Computed values

1. 3R-tungsten(IV) sulfide, nanosheet, 1-layer slab: HSE06@PBE (remark: doubtful: the step to a band edge, which was taken from another method's bands, may not hold here) electron affinity (EA) 3.3 eV
2. GST-124 (GeSb2Te4) (R3m), nanosheet, 1-layer slab: rev-vdW-DF2 (remark: doubtful) electron affinity (EA) 4.9 eV
3. 3R-MoSSe (R3m), sheet, 2 layers: HSE06 (remark: doubtful) electron affinity (EA) 4.7 eV
4. vacancy-ordered double perovskite Rb2TiCl6 (Fm-3m), (111) surface, 11.8 Å film: SCAN electron affinity (EA) 4.5 eV
5. M'-YTaO4 (P2/c), (010) surface, 5.4 Å film: PBE electron affinity (EA) 3.0 eV
6. trisilicon tetranitride (Si3N4), (0001) thin film, thickness ≈ 7 Å: HSE06@PBE electron affinity (EA) 3.3 eV
7. boron monophosphide (BP) (Fmm2), nanosheet, 1-layer slab: r2SCAN+rVV10 electron affinity (EA) 4.2 eV
8. Sc2InBN4 (Cm), (010) surface plane, slab thickness = 8.6 Å: PBE (remark: doubtful: the cells may differ in a second way, such as a distortion that only some of them made, so their differences needn't come from the stated change) electron affinity (EA) 2.6 eV
9. 6H-zinc(II) sulfide, (10-10) surface plane, slab thickness = 7.7 Å: HSE06@PBE electron affinity (EA) 3.8 eV; vs measured: ZnS (cubic, F-43m): electron affinity 3.9 eV (298 K)
10. Ge4H, sheet, with Cl for the outermost H: HSE06 electron affinity (EA) 5.3 eV
11. zinc-blende titanium(IV) carbide, (110) surface plane, slab thickness = 11.7 Å: r2SCAN+rVV10 electron affinity (EA) 3.4 eV
12. SiGe (Pmma), (100) surface plane, 5.9-Å-thick slab passivated with hydrogen: HSEsol electron affinity (EA) 3.0 eV
13. vacancy-ordered double perovskite potassium bromoplatinate, (111) surface plane, slab thickness = 18.3 Å: LDA electron affinity (EA) 5.3 eV
14. Sc2GeHfO7 (Cm), (010) surface plane, slab thickness = 8.8 Å: r2SCAN+rVV10 electron affinity (EA) 2.6 eV
15. indium mononitride (InN), (10-10) surface plane, slab thickness = 12.3 Å: r2SCAN+D3(BJ)-ATM electron affinity (EA) 4.9 eV; vs measured: InN (P63mc): electron affinity 5.8 eV
16. Cs2AgCuO2 (C2/m), (010) surface, 5.9 Å film: revPBE electron affinity (EA) 0.3 eV
17. MoWTe4 (Pmma), nanosheet, 3 monolayers: LDA electron affinity (EA) 4.1 eV
18. Ga3In3Se2Te4 (Cm), nanosheet, 2 monolayers: HSE06@PBE (remark: doubtful) electron affinity (EA) 3.8 eV
19. Sn2GeS2Se4 (Cm), nanosheet, 1-layer slab: HSE06@PBE (remark: doubtful) electron affinity (EA) 5.2 eV
20. Al3Ga2P4As (Cm), (010) surface plane, slab thickness = 7.8 Å: revPBE electron affinity (EA) 4.1 eV
21. WIn2O6 (P42/mnm), (001) surface plane, slab thickness = 19.3 Å: PBE electron affinity (EA) 3.5 eV
22. GaInS3 (R3c), (11-20) surface plane, slab thickness = 6.4 Å: optB88-vdW electron affinity (EA) 5.3 eV
23. aluminium nitride (AlN), (11-20) surface plane, slab thickness = 4.7 Å: PBEsol electron affinity (EA) 3.4 eV; vs measured: AlN (P63mc): electron affinity 1.9 eV
24. CdZnNa4S4 (I222), (001) surface plane, slab thickness = 16.3 Å: PBEsol electron affinity (EA) 2.7 eV